Computed values

| Formula | Space group | Case | Method | Remark | Result |
|---|---|---|---|---|---|
| the reaction Al(CH3)2Cl* + CuI* → Al(CH3)2ClI* + Cu* on Al/Cu-terminated θ-CuAl2(101) | - | - | r2SCAN+rVV10//rev-vdW-DF2 | this method puts whole depositions too far uphill | reaction energy with each species adsorbed separately 0.53 eV |
| reaction SiN(CH2CH(CH3)(O))(CH3)2* → dmap* + Si* on Ni(111) | - | dmap: 1-dimethylamino-2-propoxide | rev-vdW-DF2 | not checked against measurements | reaction energy with each species adsorbed separately -0.32 eV |
| unsaturated Si bond on an Si atom bonded to one Ge, one O and one Si near the interface of HfO2/SiO2 on Si0.5Ge0.5(001) with the in-plane lattice constant of Si | - | 0.7 Å into the Si0.5Ge0.5 from interface 1, the upper (001) face of Si0.5Ge0.5 against SiO2, total charge 0, reaction: Si• + HCl → Si-Cl + H | HSE | one path at one site in one model; not checked against measurements | reaction energy for infinitely separated reactants and products 0.75 eV |
| AlSb (F-43m) with S on 6.25% of the Sb sites (1.1×10²¹ cm⁻³) | - | periodic array of neutral dopants, at the undoped r2SCAN+rVV10 lattice, no spin-orbit coupling | HSE06 on r2SCAN geometries | not checked against measurements; its carriers are neither clearly free nor bound | Ec(L) − E_CBM in the undoped host 0.191 eV; energy separation of the Γ valley from the lowest conduction band minimum in the undoped crystal 0.524 eV |
| CH3Cl on the (001) face of Al/Cu-terminated η2-CuAl in the b < c < a setting | - | - | optB88-vdW//rev-vdW-DF2 | the same calculation in rev-vdW-DF2 missed its lab check | adsorption energy, with more negative values meaning stronger binding -0.49 eV; reaction energy to form it from the gases CH4, HCl and H2 0.34 eV |
| alpha-Al2O3 | R-3c | F on O's site next to La on Al's site, in its lowest form at each charge | r²SCAN | not checked against measurements | V_rel (q = +1, EF = VBM) 19.6 Å³; relaxation volume of the defect with charge +1, electron chemical potential at the CBM 27.5 Å³; slope of defect formation energy vs. (001) biaxial tensile strain, charge state +1, Fermi level at VBM -552 meV/%; dE_f/dε for uniaxial stress ∥ [100] (ε > 0 in tension, q = +1, EF = E_VBM, min. over orientations) -204 meV/%; max. dE_f/dε over orientations (uniaxial stress ∥ [100], tensile ε > 0, q = +1, EF = E_VBM) -181 meV/% |
| originally adsorbate-free Si(111) in the (2×2) adatom/rest-atom reconstruction, with 15.6 Br nm⁻² added by adsorption | - | 1.53 nm² supercell | HSE06//r2SCAN+rVV10 | a rebuilt layer, which a real surface needn't reach; r2SCAN+rVV10 missed its lab check on level shifts | vacuum potential energy step change from the unmodified surface, relative to the deep-slab potential 1.09 eV |
| amorphous In-Ga-Zn oxide (In:Ga:Zn = 1:2:1) | - | In atom (bonded to 6 O at 2.08 to 2.48 Å), defect-free, quenched sample 6 | r²SCAN | such values missed their lab check, which had only other elements; a learned potential made the glass | ¹¹⁵In nuclear quadrupole coupling constant (C_Q) -248 MHz; quadrupole asymmetry parameter η 0.54 |